Calculated properties

We ran r²SCAN+rVV10 on triclinic C14H19IN2 (P-1, No. 2) and found that its mean electron mass is 13.00 m_e.